Simulation summary

Q: What does r2SCAN give for intermetallic SrZn₂ (space group Imma)?
A: The minimum Zn–Zn interatomic distance is 2.71 Å and the Sr–Zn nearest-neighbor distance is 3.21 Å.